Formula; Space group; Case; Functional; Remark; Result; experiment
PdAuIn2; P-3m1; -1.5% equibiaxial strain in (0001); r2SCAN; -; volume 20.9 Å³ per atom; -
CdGa2GeAs4; I-42m; -; r2SCAN; -; formation energy -0.30 eV per atom; -
HfZr4S10; C2/m; -; r2SCAN+rVV10; -; formation energy -1.88 eV per atom; -
alpha-Sc; -; -; r2SCAN; -; elastic Debye temperature 346.5 K; Debye temperature = 345.3 K (α, 0 K, calorimetric)
In2AlBAs4; Amm2; at 4 GPa; vdW-DF3-opt1; -; calculated band gap 0.00 eV; -
Sr2Ru2NiIrAs4; C222; -3.6% equibiaxial strain in (010); r2SCAN; -; "density of states within about 0.2 eV of the Fermi level 0.439 states/eV per atom; energy relative to the unstrained cell 27.05 meV/atom; mean in-plane stress, positive in tension -6.434 GPa"; -
NiAu3In8; Pm-3m; -; PBEsol; doubtful; energy of mixing from AuIn2 and NiIn2 in the Fm-3m structure 3.157 meV/atom; -
Pd2AuSn2; P-3m1; -; r2SCAN+SOC; -; formation energy -0.36 eV per atom; -
In2BiSbS6; Pmn2_1; ε_biax = +1.5% in the (100) plane, all other strains zero; HSE06; -; "mean distance to the nearest neighbour 2.548 Å; shortest distance from S to its first shell of neighbours 2.451 Å; longest distance from S to its first shell of neighbours 3.183 Å"; -
LiClF; I4/mmm; -; HSE06; -; calculated band gap 2.82 eV; -
Mg3PI3; Pm; -; PBEsol; -; volume 33.8 Å³ per atom; -
Pt4Pb; I4/m; -; PET-MAD-S 1.6 (machine-learned potential); -; lowest optical phonon at the zone centre (negative if imaginary) 72.46 cm⁻¹; -